Simulation summary

HBr/fluorinated MgO(111), 13.1 nm⁻² bridging F, molecular adsorbate, areal density 1.09 nm⁻²; r²SCAN+rVV10; Q_Bader(adsorbate), net 0.01 e; vacuum level shift ΔE_vac due to adsorption 0.31 eV
CH3CC adsorbed on Al/Cu-terminated η2-CuAl(001) (axes b < c < a); rev-vdW-DF2; adsorbate net charge from Bader charge analysis -0.97 e; change in work function due to adsorption of one adsorbate per 1.23 nm² -0.33 eV; harmonic ν_max of the adsorbate 2995 cm-1
HI adsorbed on Ir(111) precovered with 1.9 (Cp) per nm², 1.61 nm² cell; rev-vdW-DF2 (remark: the layer rearranges into a lower form than its reference); adsorbate net charge from Bader charge analysis -0.04 e; change in surface work function after adsorption 0.02 eV; harmonic ν_max of the adsorbate 1968 cm-1
SiH3Cl adsorbed on Si-terminated C54-TiSi2(111) precovered with 5.9 I per nm², 1.36 nm² cell; rev-vdW-DF2 (remark: the layer has a lower arrangement that the search missed); adsorbate net charge from Bader charge analysis -0.03 e; change in surface work function after adsorption 0.13 eV; harmonic ν_max of the adsorbate 2197 cm-1
atomic Br adsorbed on Si-terminated Mo3Si(110) precovered with 11.8 O per nm², 1.35 nm² cell; rev-vdW-DF2 (remark: the surface itself rearranges; the layer has a lower arrangement that the search missed); adsorbate net charge from Bader charge analysis -0.55 e; change in surface work function after adsorption 0.10 eV; harmonic ν_max of the adsorbate 198 cm-1
Cu(CH3) adsorbed on θ-CuAl2(101) (Al/Cu-terminated); rev-vdW-DF2; adsorbate net charge from Bader charge analysis -1.39 e; change in work function due to adsorption of one adsorbate per 1.41 nm² -0.21 eV; harmonic ν_max of the adsorbate 3016 cm-1
MoH2Cp2 adsorbed on Si-terminated tetragonal MoSi2(112) precovered with 6.1 Cl per nm², surface cell area 1.65 nm²; rev-vdW-DF2 (remark: the surface itself rearranges; includes a transfer of charge that depends on the cell, and is probably overstated; the search may have missed a lower arrangement of the layer; may include a further rebuilding of the surface); adsorbate net charge from Bader charge analysis 0.47 e; change in surface work function after adsorption -1.15 eV; harmonic ν_max of the adsorbate 3172 cm-1
incoming N atom adsorbed on Rh(111) with 3.0 CH2CHCH2 per nm² already on the surface, surface cell area 1.01 nm²; rev-vdW-DF2; adsorbate net charge from Bader charge analysis -0.71 e; change in surface work function after adsorption 0.13 eV; harmonic ν_max of the adsorbate 522 cm-1
Ni(CH3CH(CH2)NCHCHNCH(CH3)CH3) adsorbed at the (100) face of NiAl with Al termination; rev-vdW-DF2; adsorbate net charge from Bader charge analysis -3.69 e; change in work function due to adsorption of one adsorbate per 1.49 nm² -0.60 eV; harmonic ν_max of the adsorbate 3013 cm-1
Ru(chd)(CO)3 adsorbed on Ru(0001) precovered with 3.8 CO per nm², 1.59 nm² cell, chd: 1,3-cyclohexadiene; rev-vdW-DF2; adsorbate net charge from Bader charge analysis -1.23 e; change in surface work function after adsorption -0.78 eV; harmonic ν_max of the adsorbate 3101 cm-1
HCHO/NbSi2(10-12) (Si-terminated, Si precoverage 15.6 nm⁻²), surface cell area 1.53 nm²; rev-vdW-DF2 (remark: the surface itself rearranges; the layer rearranges into a lower form than its reference; an adsorbed state may be short-lived; the layer has a lower arrangement that the search missed; the layer is metastable); adsorbate net charge from Bader charge analysis -1.35 e; change in surface work function after adsorption -0.25 eV; harmonic ν_max of the adsorbate 2988 cm-1
Co(EtCp)2 adsorbed on Si-terminated CoSi2(111) precovered with 2.7 N(CH3)2 per nm², surface cell area 1.49 nm²; rev-vdW-DF2; adsorbate net charge from Bader charge analysis 0.34 e; change in surface work function after adsorption -0.89 eV; harmonic ν_max of the adsorbate 3136 cm-1
SiH2CH3 on Ni/Si-terminated NiSi(111) at an EtCp precoverage of 1.9 per nm², surface cell area 1.54 nm²; rev-vdW-DF2; adsorbate net charge from Bader charge analysis 0.00 e; change in surface work function after adsorption 0.07 eV; harmonic ν_max of the adsorbate 3017 cm-1
CH2C(CH2)NC adsorbed on Ni-terminated δ-Ni2Si(100) (axes b < a < c) precovered with 7.6 Si per nm², 1.05 nm² cell; rev-vdW-DF2; adsorbate net charge from Bader charge analysis -1.60 e; change in surface work function after adsorption -0.62 eV; harmonic ν_max of the adsorbate 3059 cm-1
SiH2Cl adsorbate on a tetragonal WSi2(112) slab with Si termination and a pre-existing Br adlayer of 6.4 atoms nm⁻², surface cell area 1.24 nm²; rev-vdW-DF2 (remark: the surface itself rearranges; the layer rearranges into a higher form than its reference, and a lower one may exist; the layer has a lower arrangement that the search missed); adsorbate net charge from Bader charge analysis 0.04 e; change in surface work function after adsorption -0.16 eV; harmonic ν_max of the adsorbate 2176 cm-1
NH3 on CH2CHCHCH2-precovered Mo(110) (1.8 CH2CHCHCH2/nm²), surface cell area 1.12 nm²; rev-vdW-DF2 (remark: the layer has a lower arrangement that the search missed); adsorbate net charge from Bader charge analysis 0.03 e; change in surface work function after adsorption -0.47 eV; harmonic ν_max of the adsorbate 3425 cm-1
Cl adsorbed on the Al/Co-terminated (110) surface of CoAl with 6.6 preadsorbed H atoms per nm², surface cell area 0.91 nm²; rev-vdW-DF2; adsorbate net charge from Bader charge analysis -0.66 e; change in surface work function after adsorption -0.06 eV; harmonic ν_max of the adsorbate 226 cm-1
Si2Cl6 adsorbed on the CH3-precovered Si-terminated TaSi2(10-12) surface (6.5 CH3/nm²), surface cell area 1.53 nm²; rev-vdW-DF2 (remark: the surface itself rearranges); adsorbate net charge from Bader charge analysis -0.01 e; change in surface work function after adsorption -0.10 eV; harmonic ν_max of the adsorbate 591 cm-1
atomic H adsorbed on Al-terminated Al3Ta(110) precovered with 17.2 F per nm², 1.4 nm² cell; rev-vdW-DF2 (remark: the surface itself rearranges; the layer rearranges into a lower form than its reference; the layer has a lower arrangement that the search missed; may include a further rebuilding of the surface; the layer is metastable); adsorbate net charge from Bader charge analysis -0.76 e; change in surface work function after adsorption -0.08 eV; harmonic ν_max of the adsorbate 1766 cm-1
SiH3(NMe2) adsorbed on graphite(0001), molecular adsorbate, areal density 0.77 nm⁻²; r²SCAN+rVV10; Q_Bader(adsorbate), net 0.01 e; Φ(with adsorbate) − Φ(without adsorbate) -0.04 eV
IrF6 adsorbed on Si-terminated IrSi(011) (axes b < a < c) precovered with 7.6 CH3 per nm², surface cell area 1.57 nm²; rev-vdW-DF2 (remark: the layer rearranges into a higher form than its reference, and a lower one may exist); adsorbate net charge from Bader charge analysis -2.07 e; change in surface work function after adsorption 1.33 eV; harmonic ν_max of the adsorbate 611 cm-1
CoCp(CO)2 adsorbed on Si(111), with one CH3 on each top Si atom, molecular adsorbate, areal density 0.87 nm⁻²; r²SCAN+rVV10; Q_Bader(adsorbate), net 0.00 e; vacuum level shift ΔE_vac due to adsorption -0.38 eV
SiH2CH3 adsorbed on Co/Si-terminated CoSi(100) precovered with 20.5 Co per nm², 1.17 nm² cell; rev-vdW-DF2 (remark: an adsorbed state may be short-lived); adsorbate net charge from Bader charge analysis 0.01 e; change in surface work function after adsorption -0.31 eV; harmonic ν_max of the adsorbate 3027 cm-1
ScCp2Cl adsorbed on Al/Sc-terminated Al3Sc(111) precovered with 15.3 Al per nm², surface cell area 2.03 nm²; rev-vdW-DF2 (remark: the surface itself rearranges; the layer rearranges into a higher form than its reference, and a lower one may exist); adsorbate net charge from Bader charge analysis -0.31 e; change in surface work function after adsorption -0.26 eV; harmonic ν_max of the adsorbate 3153 cm-1